Calculated properties

- amorphous InGaZnO4 of low density (4.75 g/cm³), O atom (bonded to 3 In and 1 Ga; 2.96 Å from the defect) at an O vacancy (charge 0; the missing O was bonded to 3 In; nearest metals In at 1.8 Å, In at 1.9 Å, In at 2.3 Å, Ga at 3.2 Å and Zn at 3.6 Å): LAK on r²SCAN geometries (remark: such values missed their lab check; a learned potential made the glass) quadrupole coupling C_Q of ¹⁷O 0.95 MHz
- aqueous reaction Si(OH)3-N(SiH3)2 + F⁻ + NH4⁺ (Si–N cleavage, silicon nitride cluster model), associative mechanism, 3 additional explicit waters, preformed etchant complex at 1 mol/L: ωB97M-V/SMD//B3LYP-D4 (remark: this method missed its lab check; ωB97M-V's Si-N barriers are far below those from measured etch rates) gas-phase electronic part of the Gibbs energy barrier at 25 °C -77.6 kJ/mol, continuum solvation part of the Gibbs energy barrier at 25 °C 69.7 kJ/mol, zero-point part of the Gibbs energy barrier at 25 °C 4.5 kJ/mol, thermal enthalpy part of the Gibbs energy barrier at 25 °C -3.8 kJ/mol, entropic (-TΔS) part of the Gibbs energy barrier at 25 °C 63.9 kJ/mol
- Cu [Fm-3m], cleavage fracture on a (111) plane decorated with Pb_Cu substitutional defects, Pb areal density 4.52 nm⁻², i.e. 1 per 4 in-plane primitive cells, uncharged cell, interlayer spacing 2.06 Å at the cut: r²SCAN (remark: not checked against measurements) change in the rigid work of separation per Pb atom (from the pure crystal's) -1.59 eV, peak traction (in rigid separation) 14.2 GPa, relative change in the peak traction (from the pure crystal's) -36.0 %
- aqueous conversion of [BiF(H2O)7]²⁺ (dodecahedral, singlet) to [BiF(H2O)5]²⁺ (pentagonal pyramidal, singlet), balanced with H2O(l): LC-ωPBE-D3(BJ)/SMD//B3LYP-D4 with no outer waters (remark: not checked against measurements) standard Gibbs energy change at 25 °C 2.4 kJ/mol
- clean W(110), ordered monolayer of the carboxylic acid C13H10O2 (R-COOH → RCOO* + ½ H2, R = biphenyl-4-yl), surface density 3.54 molecules per nm², 1 in each cell: BEEF-vdW on rev-vdW-DF2 geometries (remark: this kind of calculation missed its lab check; such changes were mostly too negative; a carboxylate has bent over, and binds through its carbon too) change in work function on coating -0.91 eV
- Ga–Bi pair (neutral atoms, isolated), lowest-lying state found, measured from the free-atom dissociation limit: scalar-relativistic LDA (remark: not checked against measurements; lacks spin-orbit coupling, which matters here) interaction energy (1.1 Å apart) 130.9 eV, interaction energy (1.2 Å apart) 81.96 eV, interaction energy (1.3 Å apart) 51.67 eV, interaction energy (1.4 Å apart) 32.52 eV, interaction energy (1.5 Å apart) 20.20 eV, interaction energy (1.6 Å apart) 12.17 eV
- zinc-blende Ge0.5Si0.5, B substitutional on Ge (BGe), ordered cell, defect charge -1, defect density 1e20 cm⁻³, scattering by free carriers not included: r²SCAN + T-matrix and Boltzmann transport (remark: this method missed its lab check on dopants that give free carriers; the real, disordered material conducts heat much less well) mean phonon-defect scattering rate (0.5 THz) 0.0079 ns⁻¹, mean phonon-defect scattering rate (1 THz) 0.13 ns⁻¹, mean phonon-defect scattering rate (1.5 THz) 0.68 ns⁻¹, mean phonon-defect scattering rate (2 THz) 2.5 ns⁻¹, mean phonon-defect scattering rate (3 THz) 26 ns⁻¹, mean phonon-defect scattering rate (4 THz) 83 ns⁻¹
- Kr–I pair (neutral atoms, isolated), lowest-lying state found, measured from the free-atom dissociation limit: scalar-relativistic r²SCAN (remark: not checked against measurements) interaction energy (1.3 Å apart) 82.16 eV, interaction energy (1.4 Å apart) 57.67 eV, interaction energy (1.5 Å apart) 40.69 eV, interaction energy (1.6 Å apart) 28.99 eV, interaction energy (1.8 Å apart) 15.12 eV, interaction energy (2 Å apart) 7.835 eV
- amorphous SiO2 with 4.1 OH/nm², reaction O-H* + Ru(EtCp)(dmpd) → O-Ru(EtCp)* + Hdmpd (Ru(EtCp)(dmpd) = (2,4-dimethylpentadienyl)(ethylcyclopentadienyl)ruthenium) at a full inhibitor layer of bis(dimethylamino)dimethylsilane (bound by SiMe2(NMe2)2 + H* → SiC4H12N* + C2H7N; 2.1 per nm²), less one molecule per cell,, A = 1.45 nm², P = 10 Pa: transition-state theory on rev-vdW-DF2//r²SCAN+rVV10 (remark: not checked against measurements; one patch of a glass that a learned potential made; the reference layer relaxed to a lower form; the slab has a lower form; with estimated vibrations) Arrhenius activation energy of desorption of the gaseous product (250 °C) 0.90 eV, log10 of the rate constant of desorption of the gaseous product in s⁻¹ (250 °C) 11.0
- silicon dangling bond with three oxygen back bonds near the interface between SiO2 and Si(001) (model 2), 2.6 Å into the amorphous SiO2 from interface 1, total charge +1, reaction: Si-H + H on an anion → bare Si + H2: HSE06 (remark: one path at one site in one model; the reactants have a lower arrangement; this method missed its lab check) energy of the initial state relative to the neutral dangling bond alone, H2 in the gas and a hole at the valence edge of Si -0.95 eV
- the reaction SiFCH3* → SiCH3* + F* on Si-terminated IrSi(011) (axes b < a < c): r²SCAN+rVV10//rev-vdW-DF2 (remark: not checked against measurements) reaction energy (each species adsorbed separately) 0.06 eV
- extra N atom on the S side of free-standing Janus monolayer MoSSe in the 2H phase: HSE06 (remark: the same atoms are lower as another defect; such values missed their lab check) transition level above valence band (+1/0) 0.75 eV, transition level below conduction band (+1/0) 1.35 eV, transition level relative to the vacuum level (+1/0) -5.32 eV, transition level above valence band (0/-1) 1.60 eV, transition level below conduction band (0/-1) 0.50 eV, transition level relative to the vacuum level (0/-1) -4.46 eV
- adsorbed C2H2 on unpassivated Ge(100) with a p(2×2) buckled-dimer reconstruction, intact molecule, surface coverage 0.78 nm^-2: r²SCAN+rVV10 shortest bond from adsorbate C to surface Ge 1.97 Å, largest change in C-C bond length on adsorption 0.142 Å, largest change in C-H bond length on adsorption 0.027 Å
- cleavage of the Ti-N bond by aqueous F⁻ in the TiF3-NH2 cluster model of an oxidized Ti nitride surface, plus 3 explicit H2O, etchant conc. 1 M, route beginning with attachment of the incoming group to the metal: ωB97M-V/SMD//B3LYP-D4 (remark: this method missed its lab check; includes the metal's uptake of water; the metal may hold too few waters) electronic energy of the reactant complex relative to the separated reactants -166.5 kJ/mol, electronic energy of the first transition state relative to the separated reactants (Ti-F forms) -137.3 kJ/mol, electronic energy of the intermediate relative to the separated reactants (with the bond whole and a new group other than water on the metal) -207.1 kJ/mol, electronic energy of the second transition state relative to the separated reactants (Ti-N breaks) -154.3 kJ/mol, electronic energy of the product complex relative to the separated reactants -208.5 kJ/mol
- dissociative electron attachment to gas-phase FeH2(CO)4 yielding H⁻ and FeH(CO)4: ωB97M-V//ωB97X-D3(BJ) (remark: not checked against measurements) thermochemical threshold energy at 0 K 2.00 eV
- unsupported w-ZnO(11-20) film (P6_3mc, 10 cation layers), 29 Å² surface cell, 4 H2O added to each of the top and bottom faces: PBEsol on r²SCAN+rVV10 geometries (remark: the same calculation in r2SCAN+rVV10 missed its lab check) surface energy (mean of both faces, relative to the crystal and free H2O at 0 K) -0.93 J/m², energy change from the bare film (per H2O taken up, negative if favorable) -0.899 eV